Computed values

With r²SCAN with spin-orbit coupling, self-consistent, we obtain for B2 MnNi (Pm-3m) a self-consistent anisotropy constant K in r2SCAN of 0.00 MJ/m³ and a self-consistent anisotropy energy per magnetic atom in r2SCAN of 0.000 meV.
With r²SCAN with spin-orbit coupling, self-consistent, we obtain for CaFe4B4 (P4_2/n, tetragonal) a self-consistent anisotropy constant K in r2SCAN of -1.27 MJ/m³ and a self-consistent anisotropy energy per magnetic atom in r2SCAN of -0.189 meV.
With the calculation of magnetocrystalline anisotropy (cubic symmetry alone, to second order), we obtain for filled skutterudite SrFe4Sb12 a self-consistent anisotropy constant K in r2SCAN of 0.00 MJ/m³ and a self-consistent anisotropy energy per magnetic atom in r2SCAN of 0.000 meV.
Calculations on MnCo5Ga2 (P4/mmm) with r²SCAN with spin-orbit coupling, self-consistent yield a self-consistent anisotropy constant K in r2SCAN of -0.429 MJ/m³ and a self-consistent anisotropy energy per magnetic atom in r2SCAN of -0.041 meV.
With r²SCAN with spin-orbit coupling, self-consistent, we obtain for Nb2FeB2 (P4/mbm, tetragonal) a self-consistent anisotropy constant K in r2SCAN of -0.70 MJ/m³ and a self-consistent anisotropy energy per magnetic atom in r2SCAN of -0.251 meV.
With r²SCAN with spin-orbit coupling, self-consistent, we obtain for Nb4Fe3 (P6/mmm, hexagonal) a self-consistent anisotropy constant K in r2SCAN of -1.557 MJ/m³ and a self-consistent anisotropy energy per magnetic atom in r2SCAN of -0.344 meV.
With r²SCAN with spin-orbit coupling, self-consistent, we obtain for FeIr4 (I4/m, tetragonal) a self-consistent anisotropy constant K in r2SCAN of 2.10 MJ/m³ and a self-consistent anisotropy energy per magnetic atom in r2SCAN of 0.907 meV.
Calculations on CdMn2I6 (P-31m) with r²SCAN with spin-orbit coupling, self-consistent yield a self-consistent anisotropy constant K in r2SCAN of -0.14 MJ/m³ and a self-consistent anisotropy energy per magnetic atom in r2SCAN of -0.138 meV.
With r²SCAN with spin-orbit coupling, self-consistent, we obtain for Nb2Fe3Co (P6_3/mmc, hexagonal) a self-consistent anisotropy constant K in r2SCAN of 1.58 MJ/m³ and a self-consistent anisotropy energy per magnetic atom in r2SCAN of 0.201 meV.
Calculations on Fe2ReAl (Fm-3m, cubic) with r²SCAN with spin-orbit coupling, self-consistent yield a self-consistent anisotropy constant K in r2SCAN of -11.63 MJ/m³ and a self-consistent anisotropy energy per magnetic atom in r2SCAN of -1.855 meV.
With r²SCAN with spin-orbit coupling, self-consistent, we obtain for LaFe9Si4 (I4/mcm, tetragonal) a self-consistent anisotropy constant K in r2SCAN of -1.03 MJ/m³ and a self-consistent anisotropy energy per magnetic atom in r2SCAN of -0.1353 meV.
Calculations on Fe3C (triiron carbide) (P6_322, hexagonal) with r²SCAN with spin-orbit coupling, self-consistent yield a self-consistent anisotropy constant K in r2SCAN of 1.29 MJ/m³ and a self-consistent anisotropy energy per magnetic atom in r2SCAN of 0.110 meV.
With r²SCAN with spin-orbit coupling, self-consistent, we obtain for LiFe4Ni15 (P4/mmm, tetragonal) a self-consistent anisotropy constant K in r2SCAN of -0.19 MJ/m³ and a self-consistent anisotropy energy per magnetic atom in r2SCAN of -0.014 meV.
With r²SCAN with spin-orbit coupling, self-consistent, we obtain for Cr3Se8 (R-3) a self-consistent anisotropy constant K in r2SCAN of 0.641 MJ/m³ and a self-consistent anisotropy energy per magnetic atom in r2SCAN of 0.307 meV.
With r²SCAN with spin-orbit coupling, self-consistent, we obtain for Fe2CoB2 (P4/mbm, tetragonal) a self-consistent anisotropy constant K in r2SCAN of 1.00 MJ/m³.
With r²SCAN with spin-orbit coupling, self-consistent, we obtain for μ-Mo6Co7 a self-consistent anisotropy constant K in r2SCAN of -0.92 MJ/m³ and a self-consistent anisotropy energy per magnetic atom in r2SCAN of -0.1368 meV.
With r²SCAN with spin-orbit coupling, self-consistent, we obtain for Tc3Co (P6_3/mmc, hexagonal) a self-consistent anisotropy constant K in r2SCAN of -1.01 MJ/m³ and a self-consistent anisotropy energy per magnetic atom in r2SCAN of -0.333 meV.
Calculations on FeCo2 (P4/mmm, tetragonal) with r²SCAN with spin-orbit coupling, self-consistent yield a self-consistent anisotropy constant K in r2SCAN of -0.68 MJ/m³ and a self-consistent anisotropy energy per magnetic atom in r2SCAN of -0.048 meV.
Calculations on Y3ThFe8 (R3m, rhombohedral) with r²SCAN with spin-orbit coupling, self-consistent yield a self-consistent anisotropy constant K in r2SCAN of -2.18 MJ/m³ and a self-consistent anisotropy energy per magnetic atom in r2SCAN of -0.304 meV.